Calculations on the etch step (*Ge)2(*GeH)GeH + HF(g) + H2O(g) → (*Ge)(*GeH)GeHF + *GeH + H2O(g) (HF breaking the Ge-Ge back bond, with H2O as the proton's relay) on Ge(100)-(2×1), with one H on each dimer atom (1.28 nm² cell) with HSE06-D3(BJ)//r2SCAN+rVV10 (remark: not checked against measurements) yield a co-adsorption energy of both molecules before reaction (negative if bound) of -0.72 eV, a reaction energy (from the separated reactants to the separated products) of 0.53 eV, a reaction energy (from the separated reactants to the adsorbed products, before desorption) of 0.11 eV and a desorption energy of the gaseous product of 0.42 eV.
With rev-vdW-DF2, we obtain for MoOCl adsorbed on Mo/Si-terminated tetragonal MoSi2(110) (remark: this method missed its lab check on binding energies) a harmonic free energy of adsorption at 10 Pa (200 °C) of -3.97 eV, a harmonic free energy of adsorption at 10 Pa (300 °C) of -3.67 eV and a harmonic free energy of adsorption at 10 Pa (400 °C) of -3.37 eV.
Calculations on a full inhibitor layer of aniline (bound by aniline → aniline*) on amorphous Al2O3 with 7.2 F per nm² (1.11 nm² cell, 0.9 molecules per nm²) with transition-state theory on r2SCAN+rVV10 (remark: this method missed its lab check on layers' densities and losses; one more molecule would fit; one patch of a glass that a learned potential made; the slab has a lower form) yield a log10 of the rate constant of molecular desorption in s⁻¹ (150 °C) of -4.0, a log10 of the rate constant of molecular desorption in s⁻¹ (250 °C) of 0.3, a log10 of the rate constant of molecular desorption in s⁻¹ (350 °C) of 3.1 and a log10 of the rate constant of molecular desorption in s⁻¹ (450 °C) of 5.2.
Calculations on the TiBr2⁺ + Br + 2e⁻ channel in electron ionization of gaseous TiBr3 with r2SCAN-D4//ωB97X-D3(BJ) (remark: not checked against measurements) yield a thermochemical threshold energy at 0 K of 11.82 eV.
Calculations on antipolar orthorhombic (Pbca) ZrO2 with Sr on 6.25% of the cation sites and compensating vacancies on 3.12% of the O sites, with the dopants filling adjacent cation planes in turn, normal to the polar phase's c axis (stress-free, Zr30Sr2O62 cell) with r2SCAN+rVV10 yield a volume per cation site of 34.23 Å³.
With ωB97M-V without VV10//ωB97X-D3(BJ), we obtain for gaseous RuI2 (name: ruthenium diiodide) (remark: not checked against measurements) a mean static electronic polarizability of 17.8 Å³.
With DD-RSH-CAM, we obtain for the Co interstitial in t-zirconia (remark: a lower state may be missing; less sure for a partly filled d or f shell; this method missed its lab check) a transition level above valence band (+1/-1) of 6.07 eV and a transition level below conduction band (+1/-1) of 0.60 eV.
With DFT (PBEsol), we obtain for planar-constrained hexagonal h-GaN with 25% of the cations replaced by La (σ = 0, single SQS configuration, Ga36La12N48) (remark: the same calculation in HSE06 missed its lab check) a theoretical band gap (counting any defect levels) of 0.67 eV.